## V2GeC [P63/mmc]
r2SCAN results
ħω_p: 4.2 eV
RMS Fermi speed: 0.34 ×10⁶ m/s
electron–phonon coupling-weighted log-average phonon energy ħω_log: 32 meV
root-mean-square phonon energy ħω_2 weighted by electron–phonon coupling: 44 meV
λ⟨(ħω)²⟩: 940 meV²
median phonon energy weighted by α²F(ω)/ω: 32 meV

## HfPdPtAu [#119]
PBEsol + SOC results
ħω_p: 4.6 eV
RMS Fermi speed: 0.67 ×10⁶ m/s
electron–phonon coupling-weighted log-average phonon energy ħω_log: 14 meV
root-mean-square phonon energy ħω_2 weighted by electron–phonon coupling: 15 meV
λ⟨(ħω)²⟩: 35 meV²
median phonon energy weighted by α²F(ω)/ω: 14 meV

## Li8Pb3 [R-3m]
r2SCAN results
ħω_p: 4.0 eV
RMS Fermi speed: 0.79 ×10⁶ m/s
spin-summed Fermi-level DOS: 0.18 per eV per atom
Eliashberg coupling constant λ: 0.31
transport electron-phonon coupling constant: 0.31
median phonon energy weighted by α_tr²F(ω)/ω: 7.8 meV

## CuAgAu2 [#123]
PBEsol + SOC results
ħω_p: 7.7 eV
RMS Fermi speed: 1.09 ×10⁶ m/s
spin-summed Fermi-level DOS: 0.30 per eV per atom
Eliashberg coupling constant λ: 0.18
transport electron-phonon coupling constant: 0.17
median phonon energy weighted by α_tr²F(ω)/ω: 10 meV

## Nb3Se2 [I4/mmm]
r2SCAN results
ħω_p,a: 5.0 eV
ωp (E ∥ c): 1.0 eV

## ScCu2Si2 [#139]
r2SCAN results
ħω_p: 4.5 eV
RMS Fermi speed: 0.75 ×10⁶ m/s
electron–phonon coupling-weighted log-average phonon energy ħω_log: 23 meV
root-mean-square phonon energy ħω_2 weighted by electron–phonon coupling: 29 meV
λ⟨(ħω)²⟩: 150 meV²
median phonon energy weighted by α²F(ω)/ω: 22 meV

## Zr3Ni4Ge4 [#71]
r2SCAN results
ħω_p: 1.8 eV
RMS Fermi speed: 0.25 ×10⁶ m/s
electron–phonon coupling-weighted log-average phonon energy ħω_log: 17 meV
root-mean-square phonon energy ħω_2 weighted by electron–phonon coupling: 20 meV
λ⟨(ħω)²⟩: 82 meV²
median phonon energy weighted by α²F(ω)/ω: 19 meV

## r-TiAl2
r2SCAN results
ħω_p,a: 3.7 eV
ωp (E ∥ c): 2.7 eV

## Ti4CO [I41md]
r2SCAN results
ħω_p: 2.7 eV
RMS Fermi speed: 0.31 ×10⁶ m/s
electron–phonon coupling-weighted log-average phonon energy ħω_log: 32 meV
root-mean-square phonon energy ħω_2 weighted by electron–phonon coupling: 40 meV
λ⟨(ħω)²⟩: 430 meV²
median phonon energy weighted by α²F(ω)/ω: 30 meV

## CaAu [Cmcm]
PBEsol + SOC results
ħω_p: 4.7 eV
RMS Fermi speed: 0.51 ×10⁶ m/s
spin-summed Fermi-level DOS: 0.78 per eV per atom
Eliashberg coupling constant λ: 0.36
transport electron-phonon coupling constant: 0.35
median phonon energy weighted by α_tr²F(ω)/ω: 7.9 meV

## NdCoSi2 [Cmcm]
r2SCAN results
ħω_p: 4.4 eV
RMS Fermi speed: 0.53 ×10⁶ m/s
electron–phonon coupling-weighted log-average phonon energy ħω_log: 16 meV
root-mean-square phonon energy ħω_2 weighted by electron–phonon coupling: 21 meV
λ⟨(ħω)²⟩: 270 meV²
median phonon energy weighted by α²F(ω)/ω: 14 meV

## YScZn2Sn2 [P63/mmc]
PBEsol + SOC results
ħω_p: 2.7 eV
RMS Fermi speed: 0.56 ×10⁶ m/s
spin-summed Fermi-level DOS: 0.18 per eV per atom
Eliashberg coupling constant λ: 0.12
transport electron-phonon coupling constant: 0.13
median phonon energy weighted by α_tr²F(ω)/ω: 17 meV

## Ta8Rh [#139]
r2SCAN results
ħω_p,a: 4.2 eV
ωp (E ∥ c): 6.6 eV

## BaRu2P2 [#139]
r2SCAN results
ħω_p,a: 3.7 eV
ωp (E ∥ c): 2.6 eV

## TiTaC2 [#166]
PBEsol + SOC results
ħω_p: 6.2 eV
RMS Fermi speed: 0.72 ×10⁶ m/s
spin-summed Fermi-level DOS: 0.30 per eV per atom
Eliashberg coupling constant λ: 0.48
transport electron-phonon coupling constant: 0.60
median phonon energy weighted by α_tr²F(ω)/ω: 35 meV

## Y3Cu4Ge4 [#71]
r2SCAN results
ħω_p,a: 3.9 eV
plasma frequency along the b axis: 3.0 eV
ωp (E ∥ c): 2.5 eV